Calculated properties

MS1 gives Cr3Si-type Mo3Pt (+2% biaxial strain in the (001) plane) a calculated band gap of 0.00 eV. In experiments on unstrained Mo3Pt (A15, Pm-3n), the band gap is 0 eV (a metal, no gap).
GGA-PBEsol predicts that VMnAl2 [P4/mmm] has a lowest optical phonon at the zone centre (negative if imaginary) of 180.9 cm⁻¹.
HLE17 gives Ag4SF2 [I4/mmm] a mean electron mass of 0.46 m_e.
r²SCAN predicts that V3C [Pnma, No. 62] has an energy of formation of -0.40 eV/atom.
GGA-PBEsol predicts that CoCu11 [C2/m, No. 12] (+3% biaxial strain in the (010) plane) has a net moment of 0.10 μB/atom.
PET-OMat-S (machine-learned potential) predicts that CdSnHg4Zn2Te8 [Cm, No. 8] has an energy of formation of -0.24 eV/atom.
GGA-PBEsol predicts that ordered Hf0.5Ti0.5O2 [P-42_1m, No. 113] (-0.5% biaxial strain in the (001) plane) has a hole mass (harmonic mean over directions) of 2.205 m_e, an energy relative to the unstrained cell of 0.764 meV/atom and a mean in-plane stress, positive in tension of -1.880 GPa.
HSE06 gives RbIn3I4 [Cmmm, No. 65] a bulk modulus of 13 GPa.
HSE06 gives Ru5Au [P4/mmm, No. 123] a density of states within about 0.2 eV of the Fermi level of 0.853 states/eV per atom, a shear modulus (Hill average) of 151.0 GPa, a Young's modulus (Hill average) of 386.1 GPa, an elastic constant C11 of 558.3 GPa, an elastic constant C12 of 118.5 GPa and an elastic constant C13 of 215.6 GPa.
TM predicts that SnZnSi2O6 [R3] has a hole mass (harmonic mean over directions) of 0.957 m_e.
SCAN predicts that MgZnAl4O8 [F-43m] (at 8 GPa) has a calculated band gap of 5.52 eV.
sX-LDA gives KScBi2O6 [R3] (R3 order with 50% unlike pairs) a calculated band gap of 2.06 eV.
mBEEF predicts that TaAg3 [Fm-3m, No. 225] has a volume of 16.8 Å³/atom.
rev-vdW-DF2 predicts that CdGeCl4 [C2/m] (remark: doubtful) has a hole mass (harmonic mean over directions) of 1.338 m_e.
r²SCAN gives ordered CsMg0.5Cd0.5Sb0.75As0.25 [Fmm2, No. 42] a lattice constant a of 9.715 Å, a lattice constant b of 9.760 Å, a lattice constant c of 18.00 Å, a density of 4.845 g/cm³, a mean distance to the nearest neighbour of 3.157 Å and a shortest distance from Sb to its first shell of neighbours of 2.937 Å.
PBEsol+DMFT predicts that HfCuF6 [P-3, No. 147] has a largest lasting moment of a d shell in the paramagnet of 0.984 μB and a largest instantaneous moment of a d shell of 0.993 μB.
GGA-PBEsol gives CaYPd4Si2P2 [P4mm] a density of states within about 0.2 eV of the Fermi level of 0.403 states/eV per atom.
TM gives SrSnS3 [Pm-3m, No. 221] an energy of formation of -0.99 eV/atom.
r²SCAN predicts that MgZnSiO4 [Cm] has an onset of strong absorption (10 per μm) of 4.997 eV, a reflectance at 589 nm of 8.415 %, a refractive index at 589 nm of 1.817, an extinction coefficient at 589 nm of 0.000, a refractive index at 193 nm of 1.973 and an extinction coefficient at 193 nm of 0.314.
PET-OMat-S+D3(BJ) (machine-learned potential) gives ordered In0.4Ga0.2Al0.4N [I-4m2, No. 119] an energy of formation of -0.70 eV/atom.
HSE06 gives Rb2Se5 [C2/m, No. 12] a mean distance from the Rb site to its 9 nearest neighbours of 3.636 Å.
r²SCAN+rVV10 predicts that HfPdAu [I4mm] has a density of states within about 0.2 eV of the Fermi level of 0.329 states/eV per atom and a mean Fermi velocity of 6.078 10⁵ m/s.
WC gives Y2SnTe4 [P1, No. 1] (Cm order) (remark: doubtful: it includes the strain energy of another functional's geometry) an energy relative to the C2/m order of 0.802 meV/atom.
GGA-PBEsol gives InMnOSe [P4/nmm, No. 129] an energy of formation of -0.61 eV/atom.
r²SCAN gives ScGaO3 [Pmn2_1, No. 31] a volume of 11.1 Å³/atom.
HSE06 predicts that Cs2NaLi2Br5 [C2/m] has a calculated band gap of 5.73 eV.
r²SCAN predicts that sodium manganese dioxide [P2/c, No. 13] (+1.5% uniaxial strain along [001], other dimensions held) has a net moment of 0.00 μB/atom.
SevenNet-0 (machine-learned potential) gives Ba2ZrS2Te2 [I4/mmm, No. 139] (-3% uniaxial strain along [001]) an energy relative to the unstrained cell of 4.276 meV/atom and a uniaxial stress, positive in tension of -1.434 GPa.
optB88-vdW gives ordered Hf0.5Zr0.5I2Cl [C2, No. 5] (+1% biaxial strain in the (001) plane) an energy relative to the unstrained cell of 0.819 meV/atom and a mean in-plane stress, positive in tension of 0.363 GPa.
TASK gives PbSbSe2I [C2/m, No. 12] (at 3 GPa) a calculated band gap of 1.49 eV.
r²SCAN+rVV10 gives ordered TaRuSi0.5Ge0.5 [Pm, No. 6] a calculated band gap of 0.00 eV.
r²SCAN gives SrAg2SnS4 [I222, No. 23] (-1.6% uniaxial strain along [010]) a volume of 23.9 Å³/atom.